When V_Mo–H_ad complex, free-standing 2H-MoS2 monolayer is calculated with rev-vdW-DF2, the most stable charge with Fermi level in mid gap is 0.00 e.